Within DFT-r2SCAN, an N vacancy near the interface of Si3N4 on the polar faces of GaN (3.7 Å into the amorphous Si3N4 from interface 2, the N face, (000-1), of GaN against Si3N4, at a site bonded to 3 Si, Fermi level at the VBM of GaN, against N2 molecules) (remark: one site in one model; includes a wider rearrangement of the stack; not converged with the cell's size; not checked against measurements) is found to have a formation energy, charge state +3 of 0.13 eV, a formation energy, charge state +2 of 0.46 eV and a formation energy, charge state -1 of 3.03 eV.

Within ωB97M-V/C-PCM//B3LYP-D4 with no outer waters, [Co(H2O)6]²⁺ + C6H15NO3 = [Co(C6H15NO3)(H2O)2]²⁺ + 4 H2O (aqueous) (ligand, in any protonation state: triethanolamine) (remark: the same calculation in ωB97M-V/SMD missed its lab check) is found to have a decadic logarithm of the complexation constant at 25 °C of 9.4.

Within ωB97M-V/SMD//B3LYP-D4, H2SO5-mediated oxidation of the silicon model compound Si(SiH3)F2–H at the Si–H bond in aqueous solution (stepwise oxidation mechanism, with 3 additional explicit waters, etchant as a preformed complex at 1 M) (remark: this method missed its lab check) is found to have an electronic energy of the pre-reaction complex with respect to the separated reactants of -31.3 kJ mol⁻¹, an electronic energy of the first transition structure (Si–O formation accompanied by H transfer) measured from the reactants at infinite separation of 4.3 kJ mol⁻¹, an electronic energy of the intermediate (IM, adduct) relative to the separated-reactant asymptote of 4.5 kJ mol⁻¹, an Eel(TS2) − Eel(separated reactants) for H-O bond formation, Si-H and O-O bond cleavage and H transfer of 42.1 kJ mol⁻¹ and an electronic energy ΔE of the product complex referenced to the free reactants of -503.6 kJ mol⁻¹.

In randomly substituted for Al in Al2Cu in I4/mcm (24.8 defects per 100 lattice sites, i.e. 37% of the Al sublattice) was studied in LDA on PBEsol geometries, where its N(EF) equals 0.31 states/(eV atom).